Computed values

Task: estimate the r2SCAN meta-GGA result for MgZnO2 (Pmc21) with Sb on 6.25% of the Zn sites (1.3×10²¹ cm⁻³) (ordered alloy, periodic array of neutral dopants, at the undoped r2SCAN lattice, site symmetry m, no spin-orbit coupling) (remark: not checked against measurements; another form is close in energy, and other methods may prefer it).
Answer: ΔEV on doping (host-core aligned) -0.022 eV, spectral weight PKm(k) of the valence band edge state 83 %, Sb contribution to the valence band maximum 0.0 %, EC(doped) − EC(undoped) with the host cores aligned 0.341 eV, retained spectral weight at the conduction band minimum (CBM) 75 % and Sb character of the CBM 9.1 %

Q: What does LAK on r2SCAN geometries give for F-43m BP with [Se_P] = 2.7×10²¹ cm⁻³ (6.25% of P sites) (non-SOC calculation, ordered array of neutral impurities, host at its undoped r2SCAN lattice constants) (remark: not checked against measurements)?
A: The ΔEV on doping (host-core aligned) is -0.141 eV, the spectral weight PKm(k) of the valence band edge state is 99 %, the Se contribution to the valence band maximum is 2.9 %, the EC(doped) − EC(undoped) with the host cores aligned is -0.166 eV, the retained spectral weight at the conduction band minimum (CBM) is 97 % and the Se character of the CBM is 6.4 %.

Task: estimate the r2SCAN meta-GGA result for F-43m BAs with [Sn_B] = 2.3×10²¹ cm⁻³ (6.25% of B sites) (non-SOC calculation, ordered array of neutral impurities, host at its undoped r2SCAN lattice constants) (remark: not checked against measurements).
Answer: ΔEV on doping (host-core aligned) 0.016 eV, spectral weight PKm(k) of the valence band edge state 92 %, Sn contribution to the valence band maximum 6.3 %, EC(doped) − EC(undoped) with the host cores aligned -0.198 eV, retained spectral weight at the conduction band minimum (CBM) 93 % and Sn character of the CBM 9.8 %

Task: estimate the HSE06 on r2SCAN geometries result for heavily vanadium-doped germanium (Fd-3m, 3.12% of sites substituted, 1.4×10²¹ cm⁻³) (neutral dopants arranged periodically, fixed undoped r2SCAN cell, without spin-orbit interaction, Ec evaluated at L) (remark: not checked against measurements).
Answer: ΔEV on doping (host-core aligned) -0.163 eV, spectral weight PKm(k) of the valence band edge state 74 %, V contribution to the valence band maximum 14 %, EC(doped) − EC(undoped) with the host cores aligned 0.128 eV, retained spectral weight at the conduction band minimum (CBM) 76 % and V character of the CBM 3.0 %

Q: What does TASK on r2SCAN geometries give for diamond (Fd-3m) with Sb on 1.56% of the C sites (2.8×10²¹ cm⁻³) (periodic array of neutral dopants, at the undoped r2SCAN lattice, no spin-orbit coupling) (remark: not checked against measurements)?
A: The ΔEV on doping (host-core aligned) is 0.147 eV, the spectral weight PKm(k) of the valence band edge state is 89 %, the Sb contribution to the valence band maximum is 6.9 %, the EC(doped) − EC(undoped) with the host cores aligned is -0.184 eV, the retained spectral weight at the conduction band minimum (CBM) is 94 % and the Sb character of the CBM is 9.1 %.

Q: What does LAK on r2SCAN geometries give for the P-4m2 phase of GaAlAs2 with carbon substituted for 6.25% of its aluminum atoms (6.8×10²⁰ dopants per cm³) (ordered alloy supercell, periodic charge-neutral doping, pristine r2SCAN lattice constants, SOC not included) (remark: not checked against measurements)?
A: The ΔEV on doping (host-core aligned) is 0.009 eV, the spectral weight PKm(k) of the valence band edge state is 97 %, the C contribution to the valence band maximum is 0.7 %, the difference in valence band edge energy between spin channels (minority minus majority) is 0.019 eV, the EC(doped) − EC(undoped) with the host cores aligned is -0.059 eV and the retained spectral weight at the conduction band minimum (CBM) is 90 %.

Task: estimate the HSE06 on r2SCAN geometries result for GaN (P63mc) with Sn on 2.78% of the N sites (1.2×10²¹ cm⁻³) (periodic array of neutral dopants, at the undoped r2SCAN lattice, no spin-orbit coupling) (remark: not checked against measurements).
Answer: ΔEV on doping (host-core aligned) -0.117 eV, spectral weight PKm(k) of the valence band edge state 80 %, Sn contribution to the valence band maximum 0.6 %, difference in valence band edge energy between spin channels (minority minus majority) 0.012 eV, EC(doped) − EC(undoped) with the host cores aligned 0.062 eV and retained spectral weight at the conduction band minimum (CBM) 91 %

Task: estimate the r2SCAN meta-GGA result for Sb-site-doped InSb (F-43m) with 9.0×10²⁰ S atoms per cm³ (6.25% of that sublattice) (periodic doping, neutral charge state, lattice vectors held at pristine r2SCAN+rVV10 values, SOC off) (remark: not checked against measurements; the doped cell's gap is inverted).
Answer: ΔEV on doping (host-core aligned) -0.136 eV, spectral weight PKm(k) of the valence band edge state 91 %, S contribution to the valence band maximum 1.7 %, EC(doped) − EC(undoped) with the host cores aligned -0.353 eV, retained spectral weight at the conduction band minimum (CBM) 89 % and S character of the CBM 2.9 %

Q: What does TASK on r2SCAN geometries give for Zn2SnO4 (P4122), with 25% of Sn replaced by Mo (3.1 × 10^21 cm^-3) (non-SOC calculation, ordered array of neutral impurities, host at its undoped r2SCAN lattice constants) (remark: not checked against measurements)?
A: The ΔEV on doping (host-core aligned) is -0.023 eV, the spectral weight PKm(k) of the valence band edge state is 95 %, the Mo contribution to the valence band maximum is 0.4 %, the difference in valence band edge energy between spin channels (minority minus majority) is 0.015 eV, the EC(doped) − EC(undoped) with the host cores aligned is 0.320 eV and the retained spectral weight at the conduction band minimum (CBM) is 90 %.

Task: estimate the r2SCAN meta-GGA result for α-Ga2O3 (R-3c) containing 1.3×10²¹ cm⁻³ substitutional Ta on Ga sites (3.12% site fraction) (periodic charge-neutral dopants, lattice of the undoped crystal from r2SCAN, site point group 1, no spin-orbit coupling) (remark: not checked against measurements; another form is close in energy, and other methods may prefer it).
Answer: ΔEV on doping (host-core aligned) -0.063 eV, spectral weight PKm(k) of the valence band edge state 95 %, Ta contribution to the valence band maximum 0.1 %, difference in valence band edge energy between spin channels (minority minus majority) 0.005 eV, EC(doped) − EC(undoped) with the host cores aligned 0.035 eV and retained spectral weight at the conduction band minimum (CBM) 98 %

Q: What does TASK on r2SCAN+rVV10 geometries give for 2H-WSe2 (P63/mmc) with a substitutional Te_Se density of 6.7×10²⁰ cm⁻³ (2.08% of the Se sublattice) (layered bulk, periodic dopants (q = 0), undoped r2SCAN+rVV10 cell, w/o SOC) (remark: not checked against measurements)?
A: The ΔEV on doping (host-core aligned) is 0.003 eV, the spectral weight PKm(k) of the valence band edge state is 100 %, the Te contribution to the valence band maximum is 0.6 %, the EC(doped) − EC(undoped) with the host cores aligned is -0.016 eV, the retained spectral weight at the conduction band minimum (CBM) is 99 % and the Te character of the CBM is 1.3 %.

Task: estimate the LAK on r2SCAN geometries result for B-site-doped BAs (F-43m) with 5.7×10²⁰ Ge atoms per cm³ (1.56% of that sublattice) (non-SOC calculation, ordered array of neutral impurities, host at its undoped r2SCAN lattice constants) (remark: not checked against measurements).
Answer: ΔEV on doping (host-core aligned) -0.018 eV, spectral weight PKm(k) of the valence band edge state 99 %, Ge contribution to the valence band maximum 0.9 %, EC(doped) − EC(undoped) with the host cores aligned -0.068 eV, retained spectral weight at the conduction band minimum (CBM) 98 % and Ge character of the CBM 3.2 %

Task: estimate the TASK on r2SCAN geometries result for Si-site-doped SiGe (F-43m) with 3.7×10²⁰ Tl atoms per cm³ (1.56% of that sublattice) (ordered alloy supercell, periodic charge-neutral doping, pristine r2SCAN lattice constants, SOC not included) (remark: not checked against measurements).
Answer: ΔEV on doping (host-core aligned) 0.159 eV, spectral weight PKm(k) of the valence band edge state 81 %, Tl contribution to the valence band maximum 5.7 %, EC(doped) − EC(undoped) with the host cores aligned 0.026 eV, retained spectral weight at the conduction band minimum (CBM) 98 % and Tl character of the CBM 0.5 %

Q: What does r2SCAN meta-GGA give for BAs (F-43m) with C on 3.12% of the B sites (1.1×10²¹ cm⁻³) (periodic array of neutral dopants, at the undoped r2SCAN lattice, no spin-orbit coupling) (remark: not checked against measurements)?
A: The ΔEV on doping (host-core aligned) is -0.069 eV, the spectral weight PKm(k) of the valence band edge state is 99 %, the C contribution to the valence band maximum is 1.5 %, the EC(doped) − EC(undoped) with the host cores aligned is -0.120 eV, the retained spectral weight at the conduction band minimum (CBM) is 91 % and the C character of the CBM is 6.0 %.

Q: What does LAK on r2SCAN+rVV10 geometries give for 2H-MoSe2 (P63/mmc) with a substitutional W_Mo density of 6.7×10²⁰ cm⁻³ (4.17% of the Mo sublattice) (layered bulk, periodic dopants (q = 0), undoped r2SCAN+rVV10 cell, w/o SOC) (remark: not checked against measurements)?
A: The ΔEV on doping (host-core aligned) is 0.002 eV, the spectral weight PKm(k) of the valence band edge state is 100 %, the W contribution to the valence band maximum is 2.2 %, the EC(doped) − EC(undoped) with the host cores aligned is 0.006 eV, the retained spectral weight at the conduction band minimum (CBM) is 99 % and the W character of the CBM is 1.0 %.

Q: What does r2SCAN meta-GGA give for MgZnO2 (space group 26, Pmc2₁) with an W concentration of 6.6×10²⁰ cm⁻³ on Mg sites (3.12% of them) (ordered alloy host, neutral dopants in a periodic supercell, lattice fixed at undoped r2SCAN values, Cs site, without spin-orbit coupling) (remark: not checked against measurements; another form is close in energy, and other methods may prefer it)?
A: The ΔEV on doping (host-core aligned) is -0.017 eV, the spectral weight PKm(k) of the valence band edge state is 93 %, the W contribution to the valence band maximum is 0.1 %, the difference in valence band edge energy between spin channels (minority minus majority) is 0.005 eV, the EC(doped) − EC(undoped) with the host cores aligned is 0.113 eV and the retained spectral weight at the conduction band minimum (CBM) is 53 %.